Relaxed structures from a DFT study of Sb substituting for Si at the coincidence interface of Si-terminated CoSi2(111) with bcc Ta(110)

They can include metastable forms and reference structures, such as a clean host or a free molecule. Learned potentials proposed many of the starting structures, and made any amorphous part.

A periodic cell (Co40SbSi79Ta64), relaxed in r2SCAN with the first 46 atoms held:
184
Lattice="-7.5171 6.51 0 -11.2757 -6.51 0 -0.9638 0.3663 21.6601" pbc="T T T"
Co -14.222 -3.535 0.444
Co -8.584 -0.28 0.444
Si -12.315 -4.67 0.644
Si -6.677 -1.415 0.644
Si -8.768 -4.629 0.677
Si -3.13 -1.374 0.677
Si -12.531 1.862 0.696
Si -6.893 5.117 0.696
Si -10.67 -1.389 0.8
Si -14.338 -1.29 0.833
Si -5.032 1.866 0.8
Si -8.7 1.965 0.833
Ta -9.664 -2.753 18.799
Ta -4.026 0.502 18.799
Ta -12.078 1.443 18.819
Ta -6.44 4.698 18.819
Ta -12.563 -4.245 18.931
Ta -6.924 -0.99 18.931
Ta -17.401 0.978 18.903
Ta -14.606 2.638 18.903
Ta -11.763 4.233 18.903
Ta -8.968 5.893 18.903
Ta -15.198 -3.142 18.991
Ta -12.2 -1.425 18.959
Ta -14.822 -0.315 18.952
Ta -9.559 0.113 18.991
Ta -6.562 1.83 18.959
Ta -9.183 2.94 18.952
Si -11.538 -5.493 20.914
Si -13.61 -2.161 20.919
Si -5.9 -2.238 20.914
Si -7.972 1.094 20.919
Si -15.421 1.192 20.938
Si -9.783 4.447 20.938
Si -9.727 -1.806 21.067
Si -11.273 0.977 21.098
Si -4.089 1.449 21.067
Si -5.635 4.232 21.098
Co -11.519 -3.186 21.329
Co -5.881 0.069 21.329
Co -7.893 -3.146 21.434
Co -13.409 0.112 21.387
Co -2.255 0.109 21.434
Co -7.771 3.367 21.387
Co -17.198 -0.037 21.517
Co -11.56 3.218 21.517
Si -10.67 -3.489 2.175
Si -6.952 -3.497 2.166
Si -16.33 -0.259 2.217
Si -12.578 -0.231 2.225
Si -5.04 -0.238 2.175
Si -1.315 -0.241 2.163
Si -10.693 2.988 2.218
Si -6.945 3.027 2.225
Si -14.596 -3.431 2.566
Si -8.957 -0.182 2.567
Co -8.833 -4.578 2.945
Co -12.619 -4.508 2.856
Co -6.984 -1.264 2.863
Co -3.199 -1.332 2.934
Co -12.611 1.93 2.955
Co -6.976 5.192 2.955
Co -10.786 -1.353 3.065
Co -14.469 -1.261 3.112
Co -5.156 1.904 3.06
Co -8.831 1.988 3.114
Si -10.729 -5.657 3.7
Si -5.101 -2.411 3.698
Si -3.193 0.827 3.711
Si -8.835 -2.421 3.759
Si -14.477 0.896 3.818
Si -8.84 4.142 3.812
Si -5.135 4.146 3.844
Si -12.618 -2.378 3.89
Si -10.772 0.888 3.853
Si -6.988 0.862 3.89
Si -12.594 -4.558 5.182
Si -3.205 -1.36 5.231
Si -6.981 -1.318 5.206
Si -8.818 -4.585 5.253
Si -10.762 -1.284 5.347
Si -12.632 1.907 5.284
Si -5.15 1.963 5.334
Si -6.985 5.168 5.271
Si -14.497 -1.256 5.378
Si -8.863 1.951 5.399
Co -10.75 -5.683 5.992
Co -5.135 -2.452 5.984
Co -8.809 -2.349 6.046
Co -3.167 0.885 5.955
Co -8.868 4.12 6.143
Co -12.608 -2.428 6.248
Co -6.986 0.816 6.243
Co -14.497 0.881 6.154
Co -10.761 0.869 6.159
Co -5.124 4.136 6.158
Si -5.043 -0.295 6.524
Si -10.637 -3.517 6.553
Si -14.538 -3.415 6.714
Si -1.311 -0.247 6.718
Si -7.026 -3.473 6.883
Si -16.414 -0.18 6.899
Si -8.927 -0.217 6.932
Si -10.784 3.061 6.877
Si -7.007 3.052 6.938
Si -12.64 -0.206 6.952
Si -10.914 -5.694 8.306
Si -5.268 -2.422 8.268
Si -8.937 -2.321 8.318
Si -10.824 0.914 8.43
Si -14.573 0.952 8.414
Sb -3.226 0.993 8.369
Si -8.949 4.222 8.421
Si -5.163 4.178 8.444
Si -12.96 -2.31 8.487
Si -7.3 0.965 8.46
Co -11.035 -3.44 8.674
Co -5.393 -0.178 8.693
Co -10.882 3.182 9.225
Co -12.654 -0.195 9.338
Co -16.502 -0.033 9.257
Co -7.047 3.081 9.307
Co -7.158 -3.45 9.395
Co -9.043 -0.163 9.452
Co -14.713 -3.335 9.645
Co -1.467 -0.256 9.588
Si -9.304 -4.31 9.692
Si -10.843 -1.551 9.721
Si -3.737 -1.173 9.781
Si -5.322 1.721 9.806
Si -12.656 1.974 9.838
Si -6.955 -1.18 9.868
Si -14.642 -1.052 9.893
Si -9.023 2.154 9.855
Si -6.966 5.23 9.863
Si -12.522 -4.396 9.998
Ta -8.343 -1.904 11.833
Ta -5.363 -0.197 11.827
Ta -13.239 3.49 11.828
Ta -10.962 -3.435 11.853
Ta -13.609 -2.327 11.885
Ta -16.286 -1.063 11.898
Ta -18.854 0.233 11.868
Ta -13.448 0.545 11.892
Ta -7.99 0.923 11.85
Ta -2.7 1.355 11.912
Ta -10.663 2.211 11.881
Ta -7.824 3.798 11.884
Ta -10.874 -0.565 11.976
Ta -15.968 1.729 11.957
Ta -5.246 2.683 12.04
Ta -10.334 5.003 12.014
Ta -12.485 -4.298 14.229
Ta -9.671 -2.672 14.232
Ta -12.272 -1.458 14.249
Ta -6.864 -1.05 14.202
Ta -4.047 0.576 14.246
Ta -17.43 0.975 14.232
Ta -12.032 1.384 14.249
Ta -14.602 2.622 14.233
Ta -11.811 4.226 14.232
Ta -15.06 -3.082 14.285
Ta -14.852 -0.246 14.261
Ta -9.43 0.174 14.254
Ta -6.649 1.784 14.255
Ta -9.22 3.007 14.254
Ta -6.398 4.635 14.256
Ta -8.963 5.882 14.259
Ta -11.109 -3.496 16.54
Ta -8.26 -1.862 16.549
Ta -5.479 -0.246 16.538
Ta -18.833 0.173 16.545
Ta -16.017 1.801 16.545
Ta -13.2 3.426 16.54
Ta -13.677 -2.276 16.603
Ta -16.25 -1.049 16.57
Ta -10.858 -0.647 16.573
Ta -13.449 0.558 16.556
Ta -8.047 0.977 16.592
Ta -2.623 1.394 16.559
Ta -10.616 2.208 16.567
Ta -5.226 2.604 16.579
Ta -7.818 3.812 16.558
Ta -10.386 5.054 16.551

A periodic cell (Co40SbSi79Ta64), relaxed in r2SCAN with the first 46 atoms held:
184
Lattice="-7.5171 6.51 0 -11.2757 -6.51 0 -0.9638 0.3663 21.6601" pbc="T T T"
Co -14.222 -3.535 0.444
Co -8.584 -0.28 0.444
Si -12.315 -4.67 0.644
Si -6.677 -1.415 0.644
Si -8.768 -4.629 0.677
Si -3.13 -1.374 0.677
Si -12.531 1.862 0.696
Si -6.893 5.117 0.696
Si -10.67 -1.389 0.8
Si -14.338 -1.29 0.833
Si -5.032 1.866 0.8
Si -8.7 1.965 0.833
Ta -9.664 -2.753 18.799
Ta -4.026 0.502 18.799
Ta -12.078 1.443 18.819
Ta -6.44 4.698 18.819
Ta -12.563 -4.245 18.931
Ta -6.924 -0.99 18.931
Ta -17.401 0.978 18.903
Ta -14.606 2.638 18.903
Ta -11.763 4.233 18.903
Ta -8.968 5.893 18.903
Ta -15.198 -3.142 18.991
Ta -12.2 -1.425 18.959
Ta -14.822 -0.315 18.952
Ta -9.559 0.113 18.991
Ta -6.562 1.83 18.959
Ta -9.183 2.94 18.952
Si -11.538 -5.493 20.914
Si -13.61 -2.161 20.919
Si -5.9 -2.238 20.914
Si -7.972 1.094 20.919
Si -15.421 1.192 20.938
Si -9.783 4.447 20.938
Si -9.727 -1.806 21.067
Si -11.273 0.977 21.098
Si -4.089 1.449 21.067
Si -5.635 4.232 21.098
Co -11.519 -3.186 21.329
Co -5.881 0.069 21.329
Co -7.893 -3.146 21.434
Co -13.409 0.112 21.387
Co -2.255 0.109 21.434
Co -7.771 3.367 21.387
Co -17.198 -0.037 21.517
Co -11.56 3.218 21.517
Si -10.667 -3.487 2.177
Si -6.943 -3.495 2.165
Si -16.322 -0.26 2.22
Si -12.57 -0.229 2.227
Si -5.034 -0.237 2.176
Si -1.312 -0.239 2.164
Si -10.682 2.995 2.219
Si -6.938 3.024 2.225
Si -14.589 -3.435 2.566
Si -8.948 -0.183 2.569
Co -8.824 -4.575 2.937
Co -12.617 -4.51 2.857
Co -6.975 -1.265 2.865
Co -3.191 -1.323 2.939
Co -6.968 5.19 2.946
Co -12.597 1.937 2.951
Co -10.78 -1.352 3.069
Co -14.457 -1.265 3.111
Co -5.147 1.899 3.058
Co -8.822 1.988 3.115
Si -10.73 -5.655 3.673
Si -5.089 -2.404 3.702
Si -3.187 0.835 3.744
Si -8.824 -2.42 3.76
Si -14.462 0.896 3.802
Si -8.832 4.147 3.805
Si -5.128 4.144 3.831
Si -12.611 -2.387 3.897
Si -10.761 0.889 3.855
Si -6.976 0.861 3.893
Si -12.6 -4.563 5.201
Si -8.8 -4.585 5.242
Si -6.962 -1.317 5.21
Si -3.177 -1.332 5.243
Si -12.608 1.924 5.274
Si -5.12 1.962 5.333
Si -6.983 5.166 5.273
Si -14.472 -1.292 5.391
Si -10.748 -1.282 5.351
Si -8.844 1.953 5.397
Co -10.745 -5.69 5.94
Co -8.796 -2.353 6.048
Co -5.112 -2.434 5.988
Co -3.162 0.908 6.021
Co -14.461 0.884 6.122
Co -8.851 4.13 6.127
Co -5.1 4.12 6.122
Co -6.966 0.806 6.237
Co -10.743 0.877 6.167
Co -12.595 -2.432 6.252
Si -10.631 -3.53 6.541
Si -4.989 -0.265 6.54
Si -16.388 -0.185 6.813
Si -14.526 -3.471 6.898
Si -6.997 -3.467 6.872
Si -12.619 -0.203 6.944
Si -8.909 -0.214 6.928
Si -1.364 -0.207 6.857
Si -6.988 3.044 6.917
Si -10.776 3.066 6.875
Si -10.848 -5.586 8.185
Si -5.239 -2.406 8.277
Si -8.901 -2.305 8.32
Si -3.306 0.956 8.286
Si -10.802 0.932 8.438
Si -14.499 0.962 8.382
Si -5.099 4.138 8.352
Si -8.996 4.189 8.358
Si -12.899 -2.277 8.476
Si -7.273 0.947 8.46
Co -10.99 -3.402 8.68
Co -5.363 -0.167 8.666
Co -16.391 0.002 9.102
Co -1.571 -0.132 9.302
Co -7.004 3.006 9.276
Co -10.868 3.213 9.262
Co -7.124 -3.439 9.387
Co -12.629 -0.184 9.357
Co -14.655 -3.398 9.451
Co -9.024 -0.141 9.458
Si -9.257 -4.308 9.673
Si -10.805 -1.519 9.718
Si -3.645 -1.049 9.682
Si -5.171 1.717 9.722
Si -12.636 1.988 9.839
Si -12.571 -4.427 9.853
Si -6.931 -1.172 9.86
Si -14.643 -1.088 9.862
Si -8.993 2.174 9.866
Sb -6.982 5.289 9.94
Ta -10.993 -3.448 11.782
Ta -8.342 -1.904 11.82
Ta -5.35 -0.192 11.798
Ta -2.753 1.382 11.817
Ta -13.232 3.499 11.821
Ta -13.622 -2.32 11.857
Ta -13.461 0.553 11.874
Ta -7.994 0.886 11.856
Ta -10.658 2.191 11.873
Ta -16.239 -1.008 11.966
Ta -10.886 -0.579 11.985
Ta -18.997 0.312 12.018
Ta -15.994 1.774 11.977
Ta -5.242 2.704 11.981
Ta -7.846 3.693 11.996
Ta -10.346 4.989 11.964
Ta -12.512 -4.294 14.209
Ta -9.685 -2.67 14.222
Ta -12.28 -1.462 14.248
Ta -6.865 -1.053 14.199
Ta -4.058 0.58 14.228
Ta -12.042 1.377 14.24
Ta -14.607 2.635 14.232
Ta -11.818 4.227 14.217
Ta -15.073 -3.08 14.266
Ta -14.85 -0.239 14.265
Ta -9.437 0.157 14.268
Ta -17.442 0.993 14.264
Ta -6.642 1.782 14.251
Ta -9.238 2.982 14.279
Ta -6.399 4.634 14.278
Ta -8.995 5.864 14.274
Ta -11.115 -3.497 16.538
Ta -8.265 -1.864 16.549
Ta -5.482 -0.241 16.528
Ta -16.024 1.804 16.55
Ta -13.202 3.431 16.536
Ta -10.393 5.055 16.547
Ta -13.679 -2.284 16.592
Ta -16.254 -1.048 16.576
Ta -10.863 -0.654 16.572
Ta -18.845 0.175 16.555
Ta -13.453 0.559 16.556
Ta -8.047 0.971 16.599
Ta -2.633 1.396 16.552
Ta -10.621 2.201 16.57
Ta -5.228 2.605 16.575
Ta -7.818 3.807 16.57

A periodic cell (Co40SbSi79Ta64), relaxed in r2SCAN with the first 46 atoms held:
184
Lattice="-7.5171 6.51 0 -11.2757 -6.51 0 -0.9638 0.3663 21.6601" pbc="T T T"
Co -14.222 -3.535 0.444
Co -8.584 -0.28 0.444
Si -12.315 -4.67 0.644
Si -6.677 -1.415 0.644
Si -8.768 -4.629 0.677
Si -3.13 -1.374 0.677
Si -12.531 1.862 0.696
Si -6.893 5.117 0.696
Si -10.67 -1.389 0.8
Si -14.338 -1.29 0.833
Si -5.032 1.866 0.8
Si -8.7 1.965 0.833
Ta -9.664 -2.753 18.799
Ta -4.026 0.502 18.799
Ta -12.078 1.443 18.819
Ta -6.44 4.698 18.819
Ta -12.563 -4.245 18.931
Ta -6.924 -0.99 18.931
Ta -17.401 0.978 18.903
Ta -14.606 2.638 18.903
Ta -11.763 4.233 18.903
Ta -8.968 5.893 18.903
Ta -15.198 -3.142 18.991
Ta -12.2 -1.425 18.959
Ta -14.822 -0.315 18.952
Ta -9.559 0.113 18.991
Ta -6.562 1.83 18.959
Ta -9.183 2.94 18.952
Si -11.538 -5.493 20.914
Si -13.61 -2.161 20.919
Si -5.9 -2.238 20.914
Si -7.972 1.094 20.919
Si -15.421 1.192 20.938
Si -9.783 4.447 20.938
Si -9.727 -1.806 21.067
Si -11.273 0.977 21.098
Si -4.089 1.449 21.067
Si -5.635 4.232 21.098
Co -11.519 -3.186 21.329
Co -5.881 0.069 21.329
Co -7.893 -3.146 21.434
Co -13.409 0.112 21.387
Co -2.255 0.109 21.434
Co -7.771 3.367 21.387
Co -17.198 -0.037 21.517
Co -11.56 3.218 21.517
Si -10.677 -3.489 2.18
Si -6.957 -3.497 2.163
Si -16.331 -0.256 2.221
Si -12.581 -0.218 2.227
Si -5.045 -0.224 2.183
Si -1.321 -0.235 2.171
Si -10.716 3.018 2.212
Si -6.945 3.04 2.227
Si -14.576 -3.409 2.567
Si -8.969 -0.164 2.562
Co -6.998 -1.262 2.84
Co -8.837 -4.578 2.945
Co -12.62 -4.516 2.871
Co -3.212 -1.306 2.953
Co -12.618 1.949 2.963
Co -5.127 1.928 3.048
Co -6.976 5.199 2.957
Co -10.794 -1.348 3.062
Co -14.462 -1.245 3.118
Co -8.861 2.024 3.08
Si -10.738 -5.65 3.71
Si -8.835 -2.42 3.745
Si -5.109 -2.388 3.716
Si -3.202 0.849 3.775
Si -14.476 0.905 3.831
Si -10.784 0.904 3.846
Si -6.983 0.881 3.76
Si -8.856 4.174 3.817
Si -5.128 4.162 3.847
Si -12.627 -2.39 3.894
Si -12.621 -4.567 5.225
Si -6.968 -1.286 5.177
Si -8.82 -4.59 5.255
Si -10.799 -1.297 5.328
Si -3.229 -1.294 5.28
Si -12.64 1.948 5.295
Si -8.926 2.036 5.338
Si -5.118 1.993 5.332
Si -6.994 5.201 5.276
Si -14.481 -1.279 5.402
Co -10.764 -5.678 5.998
Co -8.802 -2.359 6.032
Co -5.147 -2.402 6.019
Co -7.04 0.898 5.98
Co -3.194 0.922 6.077
Co -8.885 4.177 6.149
Co -12.614 -2.436 6.246
Co -14.49 0.889 6.161
Co -10.775 0.881 6.159
Co -5.102 4.165 6.154
Si -10.638 -3.515 6.548
Si -8.932 -0.234 6.638
Si -5.084 -0.211 6.635
Si -6.996 3.14 6.838
Si -14.557 -3.456 6.947
Si -7.01 -3.461 6.905
Si -16.407 -0.163 6.897
Si -1.372 -0.187 6.893
Si -10.781 3.078 6.882
Si -12.635 -0.199 6.955
Si -10.85 -5.652 8.284
Si -5.211 -2.44 8.309
Si -8.897 -2.27 8.331
Si -14.54 0.948 8.422
Sb -7.232 0.887 8.359
Si -3.238 0.929 8.351
Si -8.896 4.206 8.417
Si -5.143 4.202 8.427
Si -12.887 -2.285 8.469
Si -10.763 0.888 8.451
Co -10.975 -3.409 8.675
Co -5.206 -0.258 8.847
Co -10.811 3.152 9.221
Co -12.634 -0.195 9.347
Co -16.47 -0.024 9.269
Co -6.954 3.111 9.345
Co -7.119 -3.461 9.41
Co -1.422 -0.179 9.399
Co -14.638 -3.393 9.458
Si -9.26 -4.292 9.689
Si -10.813 -1.535 9.735
Si -3.465 -1.136 9.699
Co -9.034 -0.169 9.653
Si -5.08 1.703 9.793
Si -12.603 1.978 9.848
Si -12.545 -4.42 9.867
Si -14.623 -1.092 9.871
Si -6.96 5.248 9.85
Si -6.861 -1.255 9.971
Si -8.971 2.215 9.961
Ta -10.968 -3.459 11.812
Ta -5.29 -0.213 11.829
Ta -18.849 0.227 11.841
Ta -2.676 1.34 11.835
Ta -13.599 -2.348 11.854
Ta -8.335 -1.942 11.88
Ta -16.275 -1.069 11.883
Ta -13.441 0.529 11.879
Ta -7.953 0.889 11.918
Ta -10.647 2.182 11.91
Ta -13.219 3.457 11.869
Ta -7.77 3.784 11.905
Ta -10.866 -0.591 12.005
Ta -15.97 1.712 11.962
Ta -5.213 2.667 12.029
Ta -10.289 4.971 12.016
Ta -12.485 -4.318 14.202
Ta -9.677 -2.695 14.238
Ta -12.27 -1.479 14.247
Ta -6.843 -1.068 14.226
Ta -4.016 0.568 14.239
Ta -17.428 0.961 14.228
Ta -14.6 2.606 14.245
Ta -11.791 4.215 14.248
Ta -15.045 -3.091 14.273
Ta -14.846 -0.258 14.255
Ta -9.42 0.152 14.279
Ta -12.029 1.367 14.254
Ta -6.622 1.775 14.269
Ta -9.204 2.993 14.272
Ta -6.376 4.625 14.259
Ta -8.943 5.871 14.256
Ta -11.108 -3.506 16.536
Ta -5.467 -0.253 16.54
Ta -18.827 0.167 16.542
Ta -16.017 1.794 16.547
Ta -13.196 3.421 16.544
Ta -13.675 -2.283 16.598
Ta -8.258 -1.871 16.555
Ta -16.245 -1.054 16.57
Ta -10.859 -0.657 16.576
Ta -13.45 0.551 16.556
Ta -8.037 0.969 16.602
Ta -2.614 1.387 16.553
Ta -10.609 2.199 16.573
Ta -5.214 2.598 16.579
Ta -7.806 3.805 16.562
Ta -10.376 5.048 16.551

A slab (Co40SbSi79Ta64), relaxed in r2SCAN with the first 46 atoms held:
184
Lattice="-7.5171 6.51 0 -11.2757 -6.51 0 0 0 32.52" pbc="T T F"
Ta -9.664 -2.753 13.342
Ta -4.026 0.502 13.342
Ta -9.884 -5.532 13.446
Ta -7.089 -3.872 13.446
Ta -4.246 -2.277 13.446
Ta -1.451 -0.617 13.446
Ta -12.078 1.443 13.362
Ta -6.44 4.698 13.362
Ta -12.563 -4.245 13.474
Ta -12.2 -1.425 13.501
Ta -6.924 -0.99 13.474
Ta -14.822 -0.315 13.495
Ta -9.559 0.113 13.534
Ta -6.562 1.83 13.501
Ta -9.183 2.94 13.495
Ta -3.922 3.368 13.534
Si -11.538 -5.493 15.456
Si -13.61 -2.161 15.462
Si -5.9 -2.238 15.456
Si -7.972 1.094 15.462
Si -15.421 1.192 15.481
Si -9.783 4.447 15.481
Si -9.727 -1.806 15.61
Si -11.273 0.977 15.641
Si -4.089 1.449 15.61
Si -5.635 4.232 15.641
Co -11.519 -3.186 15.871
Co -13.409 0.112 15.93
Co -5.881 0.069 15.871
Co -7.771 3.367 15.93
Co -7.893 -3.146 15.977
Co -2.255 0.109 15.977
Co -17.198 -0.037 16.06
Co -11.56 3.218 16.06
Co -9.548 0.086 16.647
Co -3.91 3.341 16.647
Si -13.279 -4.304 16.847
Si -7.641 -1.049 16.847
Si -9.732 -4.263 16.88
Si -4.094 -1.008 16.88
Si -13.495 2.228 16.899
Si -7.856 5.483 16.899
Si -11.634 -1.023 17.003
Si -15.302 -0.924 17.036
Si -5.996 2.232 17.003
Si -9.663 2.331 17.036
Ta -11.329 -6.34 6.5
Ta -8.504 -4.713 6.501
Ta -11.089 -3.485 6.502
Ta -5.691 -3.085 6.5
Ta -13.674 -2.27 6.51
Ta -8.273 -1.862 6.5
Ta -2.866 -1.458 6.5
Ta -16.259 -1.053 6.503
Ta -10.856 -0.642 6.51
Ta -5.451 -0.23 6.502
Ta -13.435 0.574 6.503
Ta -8.036 0.985 6.511
Ta -2.635 1.393 6.5
Ta -10.621 2.202 6.504
Ta -5.218 2.613 6.509
Ta -7.797 3.829 6.503
Ta -9.917 -5.527 8.751
Ta -12.503 -4.304 8.758
Ta -7.096 -3.9 8.752
Ta -15.085 -3.084 8.772
Ta -9.685 -2.674 8.755
Ta -4.279 -2.272 8.751
Ta -12.268 -1.458 8.771
Ta -6.865 -1.049 8.758
Ta -1.458 -0.645 8.752
Ta -14.851 -0.241 8.763
Ta -9.447 0.171 8.772
Ta -4.047 0.581 8.755
Ta -12.029 1.386 8.759
Ta -6.63 1.797 8.771
Ta -9.213 3.014 8.763
Ta -6.391 4.641 8.759
Ta -11.319 -6.34 11.081
Ta -8.505 -4.71 11.08
Ta -11.115 -3.496 11.081
Ta -5.681 -3.085 11.081
Ta -13.685 -2.274 11.135
Ta -8.262 -1.864 11.09
Ta -2.867 -1.455 11.08
Ta -16.25 -1.046 11.1
Ta -10.863 -0.646 11.106
Ta -5.477 -0.241 11.081
Ta -13.452 0.56 11.088
Ta -8.047 0.981 11.136
Ta -2.625 1.391 11.09
Ta -10.612 2.209 11.1
Ta -5.225 2.609 11.105
Ta -7.814 3.815 11.088
Si -11.636 -3.126 18.398
Si -7.908 -3.13 18.379
Si -17.29 0.116 18.429
Si -13.528 0.143 18.443
Si -5.999 0.128 18.397
Si -2.272 0.122 18.38
Si -11.651 3.368 18.429
Si -7.89 3.397 18.441
Si -9.884 0.186 18.777
Si -4.246 3.436 18.775
Co -13.569 -4.179 19.083
Co -9.794 -4.21 19.148
Co -4.158 -0.96 19.147
Co -7.934 -0.92 19.08
Co -13.561 2.318 19.167
Co -7.924 5.571 19.164
Co -11.723 -0.984 19.261
Co -15.418 -0.888 19.297
Co -6.089 2.269 19.261
Co -9.777 2.367 19.299
Si -11.689 -5.28 19.943
Si -9.787 -2.064 19.989
Si -13.561 -2.044 20.045
Si -6.053 -2.024 19.954
Si -4.151 1.188 19.984
Si -15.435 1.272 19.997
Si -11.718 1.252 20.031
Si -9.797 4.528 19.995
Si -6.08 4.505 20.027
Si -7.923 1.211 20.058
Si -13.561 -4.201 21.475
Si -9.798 -4.191 21.494
Si -7.921 -0.946 21.464
Si -4.166 -0.941 21.492
Si -13.571 2.321 21.516
Si -7.932 5.574 21.51
Si -11.692 -0.95 21.569
Si -15.449 -0.938 21.59
Si -9.807 2.311 21.592
Si -6.06 2.296 21.568
Co -11.688 -5.268 22.234
Co -13.57 -2.05 22.313
Co -9.784 -2.022 22.278
Co -6.058 -2.011 22.25
Co -15.447 1.243 22.288
Co -11.698 1.226 22.308
Co -7.934 1.193 22.332
Co -4.155 1.226 22.267
Co -9.809 4.493 22.286
Co -6.062 4.474 22.303
Si -11.674 -3.113 23.065
Si -7.922 -3.106 23.08
Si -13.575 0.138 23.078
Si -9.82 0.135 23.109
Si -6.032 0.144 23.09
Si -17.337 0.152 23.058
Si -2.284 0.153 23.057
Si -11.699 3.409 23.063
Si -7.936 3.388 23.079
Si -4.178 3.386 23.088
Si -11.684 -5.281 24.556
Si -13.576 -2.036 24.603
Si -9.809 -2.028 24.582
Si -6.047 -2.022 24.563
Si -15.452 1.231 24.59
Si -11.695 1.224 24.606
Si -7.933 1.221 24.617
Si -4.162 1.229 24.577
Si -9.804 4.493 24.589
Si -6.051 4.484 24.6
Co -17.328 0.142 25.347
Co -2.276 0.156 25.344
Co -11.683 -3.115 25.354
Co -7.924 -3.126 25.368
Co -13.587 0.14 25.365
Co -9.841 0.148 25.402
Co -6.02 0.152 25.383
Co -11.698 3.41 25.351
Co -7.936 3.397 25.365
Co -4.172 3.393 25.378
Si -13.565 -4.195 26.029
Si -9.826 -4.209 25.988
Si -15.459 -0.95 26.027
Si -11.724 -0.958 26.001
Si -4.138 -0.941 25.991
Si -13.554 2.304 25.991
Si -9.821 2.339 25.995
Si -6.051 2.332 26.002
Si -7.93 5.575 26.015
Sb -7.927 -0.941 26.587
